compound & space group & system & method & remark & result & experiment \\
\hline
Nb2CS2 & - & phosphorus substitutional on sulfur (PS) in a sheet, 7.14% P & DFT (PBEsol) & - & near-Fermi-level density of states (DOS, window half-width ≈ 0.4 eV) 0.269 states/eV per atom & - \\
orthorhombic InGaAl2As2Sb2 & Fmm2 & - & PBE+D3(BJ) & - & Hill-averaged shear modulus G_H 30.96 GPa; isotropic Young's modulus in the Voigt–Reuss–Hill (VRH) scheme 78.59 GPa; highest zone-center phonon frequency of the computed cell 337.7 1/cm; GaAlAsSb–InAlAsSb mixing energy (Pmm2 endmembers as reference) -0.942 meV per atom & - \\
ZrPtSe4 & P-3m1 & Sb substituting for Pt, 1 in 4 & PET-MAD-S 1.6 (machine-learned potential) & doubtful: it includes the strain energy of another functional's geometry & substitution energy E_sub 0.96 eV & - \\
monoclinic ZrSiN2O & Cc & - & DFT (PBEsol) & - & average ε_∞ 4.402; zero-frequency electronic refractive index (directional average) 2.098 & - \\
orthorhombic TaNbAsP (010) & Imm2 & 5.2 Å film & DFT (PBE) & - & mean nearest-neighbor separation 2.507 Å; slab thickness between the outermost nuclei 3.593 Å; shortest nearest-neighbor distance 2.449 Å & - \\
MnP-type WP & Pnma & - & DFT (r2SCAN) & - & near-Fermi-level density of states (DOS, window half-width ≈ 0.4 eV) 0.437 states/eV per atom & - \\
GaS & R-3m & neutral Cu interstitial, 28-atom cell & PBE+D3(BJ) & - & maximum host-atom displacement Δr_max 0.317 Å & - \\
YbSi & Cmcm & - & PET-OMat-S (machine-learned potential) & - & volume 20.6 Å³/atom & - \\
GaAl2N3 & Cmc21 & (100) surface, 14.1 Å film & DFT (PBEsol) & - & IP 5.93 eV & - \\
orthorhombic hafnium titanium nitride HfTiN & Cmmm & zirconium substitutional on hafnium (ZrHf), 1 in 8 & PET-OMat-S (machine-learned potential) & - & substitution energy E_sub 0.06 eV & - \\
hexagonal WAl5 intermetallic & P6322 & neutral tungsten vacancy (VW), 36-atom cell, Al-rich & revTPSS & doubtful: it includes the strain energy of another functional's geometry & energy of formation 1.95 eV & - \\
monoclinic Sb3GaSe4Te2 & Cm & two-dimensional crystal, 1 layer & PBE+D3(BJ) & - & enthalpy of formation -0.17 eV/atom & - \\
monoclinic ordered K0.5Na1.5Se & C2/m & - & PBE+D3 & - & electron effective mass 0.24 mₑ & - \\
tetragonal HfO2 & - & neutral hafnium self-interstitial (Hf_i), 48-atom cell & HSE06@PBE & - & calculated maximum gap around the Fermi energy 3.804 eV; calculated energy separation between the highest filled and lowest empty states 1.608 eV & undoped HfO2 (phase not stated): band gap = 5.9 eV \\
orthorhombic hafnium zirconium molybdenum boride HfZr2MoB8 & Pmmm & neutral molybdenum on the zirconium site (MoZr) (site 1 of 2), 24-atom cell, from the pure elements & DFT (PBEsol) & - & energy of formation 2.33 eV & - \\
trigonal B6N3As2P & P31m & - & MS2 & doubtful: it includes the strain energy of another functional's geometry & B2NP–B2NAs mixing energy (P3m1 endmembers as reference) -1.480 meV per atom & - \\
monoclinic SnSiS2Se2 & Pm & neutral sulfur vacancy (VS) (next to 2 Si and 1 Sn), 24-atom cell, from the pure elements & DFT-LDA & doubtful: it includes the strain energy of another functional's geometry & energy of formation 1.54 eV & - \\
cubic barium platinum phosphide BaPtP & P213 & - & r2SCAN+rVV10 & - & near-Fermi-level density of states (DOS, window half-width ≈ 0.4 eV) 0.382 states/eV per atom & - \\
trigonal cadmium manganese telluride CdMnTe2 (11-20) & P3m1 & 4.5 Å film & DFT (PBEsol) & not the ground state & IP 4.98 eV & - \\
trigonal sodium hydride Na2H & P-3m1 & neutral hydrogen self-interstitial (H_i), 27-atom cell & DFT-LDA & - & near-Fermi-level density of states (DOS, window half-width ≈ 0.4 eV) 0.185 states/eV per atom & - \\
AuCuSn2 & P-6m2 & Pb substituting for Sn (next to 6 Au), 1 in 16 & DFT (r2SCAN) & doubtful & near-Fermi-level density of states (DOS, window half-width ≈ 0.4 eV) 0.300 states/eV per atom & - \\
Al6Te2SSe3 & - & two-dimensional crystal & HSE06+D3(BJ) & doubtful: it includes the strain energy of another functional's geometry & E_mix (reference: Al2TeSe and Al2SSe sheets of the same type) -11.4 meV per atom & - \\
orthorhombic indium gallium aluminum antimonide InGa2AlSb4 & Pmm2 & under -1.6% of biaxial strain in the (001) plane ({001} on the underlying tetragonal axes) & DFT (PBEsol) & - & calculated energy separation between the highest filled and lowest empty states 0.184 eV & - \\
rhombohedral ordered W0.5Mo0.5S2 & R3m & - & r2SCAN+D3(BJ) & - & cell parameter a 3.171 Å; unit cell dimension c 36.96 Å & - \\